First-principles data

C at the coincidence interface of Mo(110) with Ti-terminated TiN(111), one solute atom per 0.98 nm², matched at 14:13 surface cells, rotated by 0.8°, TiN strained by 0.2% and -2.7%
functional: RPBE
remark: not checked against measurements; an idealized interface, with no sites tried inside the TiN
solute trapping energy at the most stable trap site relative to an interstitial site in bulk Mo, negative if trapped: -2.07 eV

polar orthorhombic (Pca21) ZrO2 with Y on 12.5% of the cation sites, Ce on 6.25% of the cation sites and compensating vacancies on 3.12% of the O sites, stress-free, one quasi-random Zr26Y4Ce2O62 cell, single domain, axis 1 the long one and 3 along the polarization as counted from fluorite
functional: HSE06 hybrid DFT
remark: not checked against measurements; the polar phase is strongly distorted
piezoelectric charge constant d33: -0.4 pm/V
piezoelectric charge constant d31: 0.4 pm/V
piezoelectric charge constant d32: -1.9 pm/V
piezoelectric charge constant d15: 1.1 pm/V
piezoelectric charge constant d24: 11.8 pm/V
thin-film piezoelectric coefficient d33,f along c, substrate-clamped: -0.89 pm/V